Calculations on TaNb2WC2 (space group P3m1) (-1% biaxial strain in the (0001) plane) with MACE-MPA-0 (machine-learned potential) yield an energy relative to the unstrained cell of 4.269 meV/atom and a mean in-plane stress, positive in tension of -5.142 GPa. Calculations on InGa2Al3N6 (space group Cm) (+2.25% shear strain between [010] and [100]) with PET-OMat-S (machine-learned potential) yield an energy relative to the unstrained cell of 1.764 meV/atom and a shear stress of 2.090 GPa.